First-principles data

| Compound | Case | Functional | Remark | Result |
|---|---|---|---|---|
| the reaction MoCl4* → MoCl3* + Cl* on Mo(321) precovered with 10.8 O per nm² | 1.11 nm² cell | harmonic transition-state theory on RPBE//rev-vdW-DF2 | the layer rearranges into a higher form than its reference, and a lower one may exist; it may split as it lands; may be too fast, as any rise to the separated fragments isn't counted | log10 of the forward rate constant in s⁻¹ (200 °C) 9.1; log10 of the forward rate constant in s⁻¹ (300 °C) 9.7; log10 of the forward rate constant in s⁻¹ (400 °C) 10.2 |
| surface reaction cyclo[C(O)CCHCHCHCH](ads) → cyclo[CCCHCHCHCH](ads) + O(ads) on Ir(100) | - | harmonic transition-state theory on r2SCAN+rVV10//rev-vdW-DF2 | the same calculation in rev-vdW-DF2 missed its lab check on barriers | log10 of the forward rate constant in s⁻¹ (200 °C) -1.9; log10 of the forward rate constant in s⁻¹ (300 °C) 0.9; log10 of the forward rate constant in s⁻¹ (400 °C) 2.9; log10 of the backward rate constant in s⁻¹ (300 °C, per site at unit coverages) -3.3 |
| the reaction HCHO* → HCO* + H* on Ru(0001) precovered with 1.9 (Cp) per nm² | 1.59 nm² cell | harmonic transition-state theory on rev-vdW-DF2 | this method missed its lab check on clean surfaces' barriers; may be too fast, as any rise to the separated fragments isn't counted; a reactant or product has no intact minimum | log10 of the forward rate constant in s⁻¹ (200 °C) 11.8; log10 of the forward rate constant in s⁻¹ (300 °C) 12.0; log10 of the forward rate constant in s⁻¹ (400 °C) 12.1 |
| CHCN* fragmentation step giving CH* + CN* on a HfN(100) slab with an Hf/N mixed termination | - | harmonic transition-state theory on rev-vdW-DF2 | this method missed its lab check on barriers; the barrier may be too low, as DFT didn't follow the whole path | log10 of the forward rate constant in s⁻¹ (200 °C) -13.2; log10 of the forward rate constant in s⁻¹ (300 °C) -8.6; log10 of the forward rate constant in s⁻¹ (400 °C) -5.3; log10 of the backward rate constant in s⁻¹ (300 °C, per site at unit coverages) 2.3 |
| reaction Ti(N(CH3)2)2Cl2* → Ti(N(CH3)2)Cl2* + N(CH3)2* on Si-terminated C54-TiSi2(111) precovered with 8.8 Si per nm² | 1.36 nm² cell | harmonic transition-state theory on RPBE//rev-vdW-DF2 | DFT didn't follow the whole path; may be too fast, as any rise to the separated fragments isn't counted; the reactant is unbound in this method, so this means little | log10 of the forward rate constant in s⁻¹ (200 °C) 8.2; log10 of the forward rate constant in s⁻¹ (300 °C) 8.9; log10 of the forward rate constant in s⁻¹ (400 °C) 9.3 |
| formation of surface-bound EtCp and one O adatom from the adsorbed ring species cyclo[C(CH2CH3)CH(O)CHCHCH] on Rh(100) | - | harmonic transition-state theory on RPBE//rev-vdW-DF2 | - | log10 of the forward rate constant in s⁻¹ (200 °C) 6.3; log10 of the forward rate constant in s⁻¹ (300 °C) 7.6; log10 of the forward rate constant in s⁻¹ (400 °C) 8.5; log10 of the backward rate constant in s⁻¹ (300 °C, per site at unit coverages) -1.7 |
| reaction AlH2(N(CH3)2)* → AlH2* + N(CH3)2* on Al-terminated D023-ZrAl3(110) | - | harmonic transition-state theory on optB88-vdW//rev-vdW-DF2 | the same calculation in rev-vdW-DF2 missed its lab check on barriers | log10 of the forward rate constant in s⁻¹ (200 °C) 5.1; log10 of the forward rate constant in s⁻¹ (300 °C) 6.6; log10 of the forward rate constant in s⁻¹ (400 °C) 7.6; log10 of the backward rate constant in s⁻¹ (300 °C, per site at unit coverages) 6.9; log10 of the reaction probability per collision from the gas (300 °C) 0.0 |
| reaction SiH2SiH2* → 2 SiH2* on Ni-terminated δ-Ni2Si(100) (axes b < a < c) precovered with 13.4 Si per nm² | 1.05 nm² cell | harmonic transition-state theory on RPBE//rev-vdW-DF2 | the surface itself rearranges; the barrier may be too high, as the path starts above the reactants' lowest state; the saddle has no imaginary mode on a rigid slab | log10 of the forward rate constant in s⁻¹ (200 °C) 1.0; log10 of the forward rate constant in s⁻¹ (300 °C) 3.0; log10 of the forward rate constant in s⁻¹ (400 °C) 4.4 |
| reaction AlH3(N(CH3)3)* → AlH3* + N(CH3)3* on Al-terminated θ-CuAl2(001) precovered with 2.2 hfac per nm² | 1.83 nm² cell, hfac: hexafluoroacetylacetonate | harmonic transition-state theory on rev-vdW-DF2 | this method missed its lab check on clean surfaces' barriers; the surface itself rearranges; the layer rearranges into a lower form than its reference; the layer has a lower arrangement that the search missed; counts from the reactant's rearranged layer; the search may have missed a lower arrangement of the layer; no saddle, and the path may rise further; may be too fast, as any rise to the separated fragments isn't counted | log10 of the forward rate constant in s⁻¹ (200 °C) 5.3; log10 of the forward rate constant in s⁻¹ (300 °C) 7.0; log10 of the forward rate constant in s⁻¹ (400 °C) 8.1 |
| the reaction Ni(dmap)2* → Ni(dmap)* + dmap* on Ni/Si-terminated NiSi(111) precovered with 3.9 CH3 per nm² | 1.54 nm² cell, dmap: 1-dimethylamino-2-propoxide | harmonic transition-state theory on r2SCAN+rVV10//rev-vdW-DF2 | the same calculation in rev-vdW-DF2 missed its lab check on clean surfaces' barriers; a bond is so stretched that an adsorbate may be little more than its pieces; the barrier may be far too high, as the path may not begin at the reactant's lowest pose; the saddle has no imaginary mode on a rigid slab; the layer rearranges into a higher form than its reference, and a lower one may exist; DFT didn't follow the whole path; may be too fast, as any rise to the separated fragments isn't counted | log10 of the forward rate constant in s⁻¹ (200 °C) -14.1; log10 of the forward rate constant in s⁻¹ (300 °C) -9.5; log10 of the forward rate constant in s⁻¹ (400 °C) -6.3 |
| the reaction SiHCl3* → SiHCl2* + Cl* on Si-terminated tetragonal WSi2(112) precovered with 6.4 Br per nm² | 1.24 nm² cell | harmonic transition-state theory on r2SCAN+rVV10//rev-vdW-DF2 | the same calculation in rev-vdW-DF2 missed its lab check on clean surfaces' barriers; the surface itself rearranges; the layer has a lower arrangement that the search missed; the barrier may be too high, as the path starts above the reactants' lowest state; the layer rearranges into a higher form than its reference, and a lower one may exist | log10 of the forward rate constant in s⁻¹ (200 °C) -11.6; log10 of the forward rate constant in s⁻¹ (300 °C) -7.5; log10 of the forward rate constant in s⁻¹ (400 °C) -4.6 |